Computed values

[Boltzmann transport with scattering in proportion to the density of states (r²SCAN's bands fitted to HSE06's, with spin-orbit coupling)] Cs2O6SbV (Pnma, No. 62), temperature: 900, bands: hse06, doping: 19: Seebeck coefficient with 10¹⁹ electrons per cm³ at 900 K, with scattering in proportion to the density of states = -528 μV/K, Seebeck coefficient with 10¹⁹ holes per cm³ at 900 K, with scattering in proportion to the density of states = 603 μV/K
[Boltzmann transport with scattering in proportion to the density of states (r²SCAN's bands fitted to HSE06's, without spin-orbit coupling)] Bi3S6Sb (R-3m, No. 166), temperature: 900, bands: hse06, doping: 19: Seebeck coefficient with 10¹⁹ electrons per cm³ at 900 K, with scattering in proportion to the density of states = -286 μV/K, Seebeck coefficient with 10¹⁹ holes per cm³ at 900 K, with scattering in proportion to the density of states = 395 μV/K
[scattering in proportion to the density of states in r²SCAN+U with spin-orbit coupling] Tl2Ni2O7 (Fd-3m), temperature: 900, doping: 19: Seebeck coefficient with 10¹⁹ electrons per cm³ at 900 K, with scattering in proportion to the density of states = -610 μV/K, Seebeck coefficient with 10¹⁹ holes per cm³ at 900 K, with scattering in proportion to the density of states = 585 μV/K
[Boltzmann transport with scattering in proportion to the density of states (r²SCAN's bands fitted to HSE06's, with spin-orbit coupling)] Bi2Sn2Sr7 (R-3m, No. 166), temperature: 900, bands: hse06, doping: 19: Seebeck coefficient with 10¹⁹ electrons per cm³ at 900 K, with scattering in proportion to the density of states = -476 μV/K, Seebeck coefficient with 10¹⁹ holes per cm³ at 900 K, with scattering in proportion to the density of states = 368 μV/K
[Boltzmann transport with scattering in proportion to the density of states (r²SCAN's bands fitted to HSE06's, with spin-orbit coupling)] vanadium pentoxide (P4_2/mbc, No. 135), temperature: 900, bands: hse06, doping: 19: Seebeck coefficient with 10¹⁹ electrons per cm³ at 900 K, with scattering in proportion to the density of states = -406 μV/K, Seebeck coefficient with 10¹⁹ holes per cm³ at 900 K, with scattering in proportion to the density of states = 578 μV/K
[Boltzmann transport with scattering in proportion to the density of states (r²SCAN's bands fitted to HSE06's, with spin-orbit coupling)] silicon carbide (R-3m, No. 166), temperature: 900, bands: hse06, doping: 19: Seebeck coefficient with 10¹⁹ electrons per cm³ at 900 K, with scattering in proportion to the density of states = -475 μV/K, Seebeck coefficient with 10¹⁹ holes per cm³ at 900 K, with scattering in proportion to the density of states = 324 μV/K
[Boltzmann transport with scattering in proportion to the density of states (r²SCAN's bands fitted to HSE06's, with spin-orbit coupling)] Sn4TeSe7 (R3m), temperature: 900, bands: hse06, doping: 19: Seebeck coefficient with 10¹⁹ electrons per cm³ at 900 K, with scattering in proportion to the density of states = -275 μV/K, Seebeck coefficient with 10¹⁹ holes per cm³ at 900 K, with scattering in proportion to the density of states = -306 μV/K